According to DFT (LDA), Ba2BiTaO6 (I4/m) has a lowest optical phonon at the zone centre (negative if imaginary) of -36.69 cm⁻¹.

According to DFT-PBEsol, a nanosheet of Si3C5 (biaxially strained in plane by +0.8%) (remark: doubtful) has an ionization potential of 4.88 eV.

According to HSE06@PBE, InGa3O6 (Cm) (+1.5% equibiaxial strain in (001)) has a computed band gap of 3.07 eV. In experiments on (In0.25Ga0.75)2O3 (alloy), the band gap is 4.55 eV (PLD film).

At the DFT-r2SCAN level, WMo2GeSi5 (Cm) shows a volume of 13.7 Å³ per atom.

At the DFT (LDA) level, BaSrZrTiO6 (Pmm2) (remark: without LO-TO splitting) shows a highest zone-center phonon frequency of 806 cm⁻¹.

At the SevenNet-0 (machine-learned potential) level, WZn3 (Pm-3m) shows a longitudinal speed of sound in a polycrystal of 4.165 km/s, a transverse speed of sound in a polycrystal of 1.812 km/s and an elastic Debye temperature of 250.0 K.

At the DFT-PBEsol level, Na6Cl5I (Cmmm) (+0.5% equibiaxial strain in (001)) shows an energy relative to the unstrained cell of 0.000 meV/atom and a mean in-plane stress, positive in tension of 0.264 GPa.

At the MACE-MPA-0 (machine-learned potential) level, SnSi5C6 (P3m1) (-2% uniaxial strain along [1-100]) shows an energy relative to the unstrained cell of 5.018 meV/atom and a uniaxial stress, positive in tension of -6.974 GPa.

According to DFT-PBE, RuCoSi4 (P4/mmm) (at 4 GPa) has a lattice constant a of 3.724 Å, a lattice constant c of 5.890 Å, a density of 5.536 g/cm³, a mean distance to the nearest neighbour of 2.319 Å, a shortest distance from Si to its first shell of neighbours of 2.291 Å and a longest distance from Si to its first shell of neighbours of 2.669 Å.

According to TPSS, MoAg (Cmmm) has a density of states within about 0.2 eV of the Fermi level of 0.724 states/eV per atom and a mean Fermi velocity of 5.467 10⁵ m/s.

According to DFT-PBEsol, B2NAs (P3m1) has a volume of 9.7 Å³ per atom.

At the DFT-PBE level, LiV8Ag3 (P4/mmm) shows a largest spin moment on one atom of 0.000 μB.

At the vdW-DF-C09 level, SnSi4C5 (P3m1) (+0.75% equibiaxial strain in (0001)) shows a hole mass (harmonic mean over directions) of 0.576 m_e.

At the DFT-PBE level, a sheet of Sc2Se2Te shows an electron affinity of 4.62 eV.

According to MACE-MPA-0 (machine-learned potential), B3 aluminum arsenide (+1.5% uniaxial deformation along [111]) has a lowest optical phonon at the zone centre (negative if imaginary) of 324.2 cm⁻¹.

At the DFT-PBEsol level, ScTaH2 (Pmmm) (+0.75% equibiaxial strain in (001)) shows a density of states within about 0.2 eV of the Fermi level of 0.393 states/eV per atom, a mean Fermi velocity of 3.485 10⁵ m/s, an energy relative to the unstrained cell of 0.842 meV/atom and a mean in-plane stress, positive in tension of 1.576 GPa.

At the PBE+U level, Ag2Hf2MnF14 (C2/m) shows a lattice constant a of 9.230 Å, a lattice constant b of 6.784 Å, a lattice constant c of 9.237 Å and a β of the conventional cell of 90.80 °.

According to DFT-PBEsol, Sc2TaVAl2As2 (Pm) (at 1.5 GPa) has a volume of 16.5 Å³ per atom.

According to PBE+U, Li3CuV4O12 (C2) has a net magnetic moment of 0.00 μB per atom.

At the DFT-PBEsol level, InGaS3 (R3c) (remark: doubtful: it includes the strain energy of another functional's geometry) shows a formation energy of -0.55 eV per atom.

At the rev-vdW-DF2 level, Pb4Bi2S5Te2 (R-3m) shows a formation energy of -0.53 eV per atom.

At the MACE-MPA-0 (machine-learned potential) level, HfZrMoN3 (Imm2) shows a bulk modulus of 239 GPa.

According to DFT-r2SCAN, V2O5 (vanadium(V) oxide) (P21/c) has a mean electron effective mass of 1.04 electron masses.

According to DFT-PBEsol, CdZnSeTe (R3m) has a lattice constant a of 4.300 Å, a lattice constant c of 21.02 Å, a density of 5.688 g/cm³, a mean distance to the nearest neighbour of 2.537 Å, a shortest distance from Cd to its first shell of neighbours of 2.640 Å and a longest distance from Cd to its first shell of neighbours of 2.803 Å.